{"compound": "YWN3", "space_group": "P21/m", "system": "interstitial N, in equilibrium with the phases into which the crystal would decompose", "method": "r²SCAN with HSE06 band edges", "remark": "further charges may be stable", "E_form at the VBM (q = +3) [eV]": 0.47, "E_form at the VBM (q = +2) [eV]": 1.52, "E_form at the VBM (q = +1) [eV]": 2.31, "E_form at the VBM (q = 0) [eV]": 3.55, "E_form at the VBM (q = -1) [eV]": 4.87, "E_form at the VBM (q = -2) [eV]": 7.52}
{"compound": "orthorhombic zirconium pentatelluride", "space_group": "Cmcm", "method": "r²SCAN+rVV10", "minimum interatomic separation between neighbouring layers [Å]": 4.25}
{"compound": "tetragonal copper gallium aluminum telluride Cu2GaAlTe4", "space_group": "I-4", "system": "Mg replacing Al, at the chemical potential limit most favorable to the defect", "method": "r²SCAN+rVV10 with HSE06 band edges", "E_form at the VBM (q = 0) [eV]": 0.74, "E_form at the VBM (q = -1) [eV]": 0.78}
{"compound": "zircon (ZrSiO4)", "system": "La replacing Zr", "method": "HSE06", "transition level ε(0/+) measured from the VBM [eV]": 0.15, "transition level ε(0/+) measured down from the CBM [eV]": 6.31, "transition level ε(-/0) measured from the VBM [eV]": 0.48, "transition level ε(-/0) measured down from the CBM [eV]": 5.97}
{"compound": "BaMo4O8(PO4)2", "space_group": "I-42m", "system": "interstitial O", "method": "r²SCAN with HSE06 band edges", "remark": "further charges may be stable", "number of unpaired electrons (q = 0)": 0.00, "number of unpaired electrons (q = -1)": 1, "number of unpaired electrons (q = -2)": 0.00}
{"compound": "MoN2", "space_group": "P63/mmc", "system": "C on N's site, in equilibrium with the phases into which the crystal would decompose", "method": "r²SCAN with HSE06 band edges", "E_form at the VBM (q = 0) [eV]": 1.48, "E_form at the VBM (q = -1) [eV]": 1.51}
{"compound": "monoclinic lanthanum oxyorthosilicate (1 0 -1)", "space_group": "C2/c", "system": "terminated by a half layer of O over O", "method": "r²SCAN", "E − E_VBM of occupied surface states [eV]": 0.46, "unoccupied surface-state position below the conduction band edge [eV]": 0.43, "directionally averaged tensile surface stress [N/m]": 0.2}
{"compound": "monoclinic barium gallium arsenide BaGa2As2", "space_group": "P21/c", "system": "interstitial H atom", "method": "DD-RSH-CAM", "transition level ε(-/+) measured from the VBM [eV]": 0.96, "transition level ε(-/+) measured down from the CBM [eV]": 0.75}
{"compound": "tetragonal LaCu4GeP2", "space_group": "P4/nmm", "system": "neutral missing La atom, La-rich growth conditions", "method": "r²SCAN", "formation enthalpy [eV]": 3.56}
{"compound": "MgCd4S5", "space_group": "I-4", "system": "(110) surface, ending in half a plane of S over Cd, S and Cd, from the bulk band edges", "method": "HSE06", "E_vac − E_CBM [eV]": 4.79}
{"compound": "monoclinic titanium telluride Ti3Te4 (2 0 -1)", "space_group": "C2/m", "system": "terminated by Te over Te and Ti", "method": "r²SCAN+rVV10", "work function [eV]": 4.43}
{"compound": "InAlO3", "space_group": "P63/mmc", "system": "Al on In's site, in the growth that favours it most", "method": "r²SCAN with HSE06 band edges", "formation energy ΔEf with the Fermi level at the center of the bandgap [eV]": 0.37}